First-principles data

According to vdW-DF-C09, hexagonal Re3SnGe2 in P6/mmm (using the Mn3SnGe2 cell parameters) has an electronic DOS in a window of about ±0.2 eV centered on the Fermi energy of 0.753 states/eV per atom.
According to PBEsol+SOC, orthorhombic Mo2RhAl in Pmmm has an electronic DOS in a window of about ±0.2 eV centered on the Fermi energy of 0.584 states/eV per atom and an average Fermi velocity of 4.244 10⁵ m/s.